First-principles data

| formula | case | theory | remark | dE_m/dε for in-plane biaxial strain, (001) plane (ε > 0 in tension) [meV/%] | min. dE_m/dε over orientations (uniaxial stress ∥ [100], tensile ε > 0) [meV/%] | upper limit over orientations of the slope of hopping barrier versus tensile strain, uniaxial loading along [100] [meV/%] |
|---|---|---|---|---|---|---|
| α-quartz GeO2 | interstitial copper (Cu(i)) diffusion, path: the lowest for long-range travel along one line, charge +2 | DFT (r2SCAN) | a rival form or path lies close; the supercell may bias an open shell's anisotropy; not checked against measurements | 1 | -7 | 13 |